Task: estimate the DD-RSH-CAM result for ordered In0.75Al0.25Sb (I-42m).
Answer: theoretical smallest direct gap 0.597 eV

Task: estimate the mTASK result for ZrSnGe2O7 (C2).
Answer: theoretical smallest direct gap 4.361 eV

Task: estimate the hybrid DFT (HSE06) result for Bi2RbCsS4 (C2) (+1.2% shear strain between [100] and [010]).
Answer: theoretical smallest direct gap 2.788 eV, energy relative to the unstrained structure 0.101 meV per atom and shear stress component 0.072 GPa

Task: estimate the TASK result for Cd2Be2S3Se (Amm2) (at 5 GPa).
Answer: theoretical smallest direct gap 3.098 eV